Computed values

Q: What does hybrid DFT (HSE06) give for an interstitial F atom in 4H-SiC (4H phase, in the +1 charge state) (remark: rough, as an atom is too loosely held to be harmonic)?
A: The on-site force constant of F along the softest direction is 1.4 eV/Å², the intermediate principal value of the onsite force-constant tensor Φii of the fluorine atom is 5.3 eV/Å² and the F self-force constant along the stiffest principal axis is 42.7 eV/Å².